Computed values

At the DFT (LDA) level, Au₄Ag₂LiCd₂ (space group Cm, #8) (remark: doubtful: it includes the strain energy of another functional's geometry) shows an enthalpy of formation of -0.2 eV/atom.

According to DFT-PBEsol, Mg₂ScSn₃ (space group Cmmm, #65) has an enthalpy of formation of -0.4 eV/atom.

According to MACE-MPA-0 (machine-learned potential), Ir₄Rh₃ (space group I4/mmm, #139) has an enthalpy of formation of 0.0 eV/atom.

According to r2SCAN+SOC, Zr₂Ti₄NbN₇ (space group R-3m, #166) has an enthalpy of formation of -1.8 eV/atom.

At the r2SCAN+SOC level, Cd3ZnS2Te2 (space group P3m1) (remark: doubtful: it includes the strain energy of another functional's geometry) shows an enthalpy of formation of -0.7 eV/atom.

According to BEEF-vdW, Zr₃Sn (space group Pmmn, #59) has an enthalpy of formation of -0.3 eV/atom.

According to hybrid DFT (HSE06), WPd₅Cu₄ (space group P4/mmm, #123) (remark: doubtful: it includes the strain energy of another functional's geometry) has an enthalpy of formation of -0.1 eV/atom.

According to MACE-MPA-0 (machine-learned potential), Ta2Pd (space group Fmmm) has an enthalpy of formation of -0.2 eV/atom.